DFT results

Y-In compound Y₂In (space group P6₃/mmc) | r²SCAN | density 5.70 g/cm³ | energy above competing phases -1 meV/atom | cohesive energy 4.05 eV/atom | states at Fermi level 0.82 per eV per atom